Calculated properties

Calculations on Ta2Mn3Al (space group Cmmm) with RPA@PBEsol (remark: doubtful: it includes the strain energy of another functional's geometry) yield a formation energy from the elements of -0.24 eV/atom.
Calculations on ordered In₀.₆Al₀.₄P₀.₈As₀.₂ (space group Imm2) with DFT (PBEsol) yield a bulk modulus B_0 of 72 GPa.
Calculations on K₄Sn₄As₂BiSb (space group I4mm) with DFT-LDA (remark: doubtful: it includes the strain energy of another functional's geometry) yield a formation energy from the elements of -0.21 eV/atom.
With MACE-MPA-0 (machine-learned potential), we obtain for RuNi₃GeSi₃ (space group R3) a G_Hill of 66.65 GPa, a VRH Young's modulus of 178.0 GPa, an elastic stiffness constant C11 of 265.8 GPa, an elastic stiffness constant C12 of 126.7 GPa, an elastic stiffness constant C13 of 143.7 GPa and an elastic stiffness constant C33 of 265.5 GPa.
With DFT-LDA, we obtain for a sheet of WMo2ReS8 (+1% uniaxial strain along a shortest lattice vector) a near-Fermi-level density of states (DOS, window half-width ≈ 0.2 eV) of 0.349 states/eV per atom.
With LAK, we obtain for Ti₂Zr₂O (titanium zirconium oxide) (space group P4/mmm) (+1.6% equibiaxial strain in (110), other strain components zero) a near-Fermi-level density of states (DOS, window half-width ≈ 0.2 eV) of 0.914 states/eV per atom, a total energy per atom referenced to zero strain of 7.873 meV per atom and a mean in-plane normal stress in the tension-positive convention of 4.845 GPa.
Calculations on Rh2CuGe (space group Fm-3m) with SevenNet-0 (machine-learned potential) yield a bulk modulus B_0 of 200 GPa.
Calculations on RbCd₄P₂As (space group R3̄m) with PET-OMat-S (machine-learned potential) yield an elastic stiffness constant C44 of 17.62 GPa, a Poisson's ratio (Voigt–Reuss–Hill average) of 0.257, a v_L (polycrystal) of 3.494 km/s, a S-wave velocity of the polycrystalline material of 1.998 km/s and an elastic-constant Debye temperature T_D of 220.7 K.
Calculations on In₂Al₂Ga₂Te₅Se (space group Cm) (uniaxially strained by +4.5% along [010]) with HSE06+D3 yield a cell length a of 17.49 angstrom, a unit-cell parameter b of 4.291 angstrom, a length of lattice vector c of 10.73 angstrom, a density of 4.861 g/cm³, a mean nearest-neighbour distance of 2.614 angstrom and a minimum first-shell coordination distance d_min of Ga of 2.423 angstrom.
With r2SCAN meta-GGA, we obtain for CuSiO₃ (copper(II) metasilicate) (space group R3c) a formation energy from the elements of -1.83 eV/atom.
Calculations on Pb₃CdTe₄ (lead cadmium telluride) (space group R3̄m) (-1.2% isotropic strain within the (0001) plane) with r2SCAN meta-GGA yield a m_e* of 0.18 m_0.
Calculations on the Fe-Co-Pd compound FeCo₄Pd (space group P6/mmm) with DFT (PBEsol) yield a net magnetic moment μ of 1.61 μ_B/atom.